When fluorine at an interstitial site in TiSi₂ (space group Cmcm) (p(HF) = p(H₂) = 1 bar, assuming no compound formation) is calculated with r2SCAN+rVV10 on rescaled r2SCAN geometries (remark: not checked against measurements), the log10 of the equilibrium concentration of dissolved F in atoms per host atom at 100 °C is -46.3, the log10 of the equilibrium concentration of dissolved F in atoms per host atom at 400 °C is -27.7 and the log10 of the equilibrium concentration of dissolved F in atoms per host atom at 800 °C is -19.0.
We ran harmonic transition-state theory on rev-vdW-DF2 on Ni(PF₃)₄* → Ni(PF₃)₃* + PF₃* on Ni/Si-terminated NiSi(111) (remark: this method missed its lab check on barriers) and found that its log₁₀ of the forward rate constant kf (s⁻¹) at 200 °C is 1.8, its log₁₀ of the forward rate constant kf (s⁻¹) at 300 °C is 3.5, its log₁₀ of the forward rate constant kf (s⁻¹) at 400 °C is 4.6, its lg(k_rev/s⁻¹) at 300 °C, site-normalised, unit coverages is -6.4 and its log10 of the reaction probability per gas-surface collision at 300 °C is -9.9.
When a C atom (in C5HF6O2, which has no bond to the surface; bonded to O and 2 C; one of 2 alike) of reacted hexafluoroacetylacetone (enol) (split into C5HF6O2 (with no bond to the surface) and H (on N)) on NH₂/NH-terminated a-Si₃N₄ (4.3 NH₂ nm⁻², 4.3 NH nm⁻²) (coverage = 0.86/nm2) is calculated with HSE06 ΔSCF on r2SCAN+rVV10 geometries (remark: its lab check passed, but had no case like this; one small patch, and a learned potential made the glass; the surface is metastable, as it has a lower form; other products may be lower; less sure, as electrons probably drifted into a level that the hole pulls down), the C 1s binding energy (referenced to the vacuum level of the adsorbate-free surface, calibrated to one measured line) is 291.40 eV.
We ran ωB97M-V/SMD//B3LYP-D4 with no outer waters on aqueous [Cu(HS)(H2O)] (linear, singlet; ligand, in any protonation state: sulfide) and found that its partial charge on Cu from IAO population analysis is 0.62 e, its q_IAO(HS ligand) is -0.72 e, its intrinsic atomic orbital (IAO) charge of the aqua ligand is 0.10 e and its net atomic charge of the most positive H from IAO population analysis is 0.444 e.
When the etch step (*Ge)SiCl3 → *GeCl + SiCl2(g) (SiCl2 leaving; once the site has reacted with 2 Cl2) on Si0.5Ge0.5(100)-(2×1), with one Cl on each dimer atom (at the Si that starts bonded to Cl at 2.07, Cl at 2.07, Cl at 2.08, Cl at 2.69 and Ge at 2.55 Å, whose 2.07 Å bond breaks, whose 2.55 Å bond breaks, 1.22 nm² cell) is calculated with RPBE//r2SCAN+rVV10 (remark: r2SCAN+rVV10 missed its lab check on barriers; includes the strain of a crowded layer; one random arrangement of the alloy), the Ea is 0.85 eV.
We ran PBEsol (partly with r2SCAN force constants) + T-matrix and Boltzmann transport on Mn on C's site in 4H-SiC (space group P63mc) (4H polytype, quasi-cubic (k) C site, charge +2, 3 unpaired electrons, Mn relaxed off the site, like an interstitial beside a vacancy, no free-carrier scattering, 1e20 defects/cm³, averaged over directions) (remark: the same calculation in r2SCAN missed its lab check on dopants that give free carriers; the defect's scattering is probably a little low; leaves out scattering by the defect's spin or reorientation; from a small supercell, whose images affect the defect strongly) and found that its lattice thermal conductivity κL at room temperature for a boundary mean free path of 20 nm is 20.8 W m-1 K-1, its lattice thermal conductivity κL at room temperature for a boundary mean free path of 100 nm is 37.9 W m-1 K-1 and its lattice thermal conductivity κL at room temperature for a boundary mean free path of 1000 nm is 59.2 W m-1 K-1.
When Ta(NH)I* dissociation to TaNI* + H* over ε-TaN(101̄1) with N termination is calculated with harmonic transition-state theory on r2SCAN+rVV10//rev-vdW-DF2 (remark: the same calculation in rev-vdW-DF2 missed its lab check on barriers), the log₁₀ of the forward rate constant kf (s⁻¹) at 200 °C is 5.1, the log₁₀ of the forward rate constant kf (s⁻¹) at 300 °C is 6.5, the log₁₀ of the forward rate constant kf (s⁻¹) at 400 °C is 7.5 and the lg(k_rev/s⁻¹) at 300 °C, site-normalised, unit coverages is -0.1.
We ran transition-state theory on optB88-vdW//r2SCAN+rVV10 on the reaction [C2H5O]* + Ru(tmm)(CO)3 → [C2H5O]Ru(tmm)(CO)2* + CO (Ru(tmm)(CO)3 = tricarbonyl(trimethylenemethane)ruthenium) at a full inhibitor layer of ethanol (bound by EtOH → C2H5O* + ½ H2; 6.7 per nm²), less one molecule per cell, on bare W(110) (1.48 nm² cell, gas at 10 Pa) (remark: not checked against measurements; from a constrained structure, not a true saddle; the final products' energy is unknown; the reference layer relaxed to a lower form; with estimated vibrations) and found that its log10 of the net rate per site in s⁻¹ at 150 °C, ignoring competing reactions is -48.7, its log10 of the net rate per site in s⁻¹ at 250 °C, ignoring competing reactions is -40.1 and its log10 of the net rate per site in s⁻¹ at 350 °C, ignoring competing reactions is -34.1.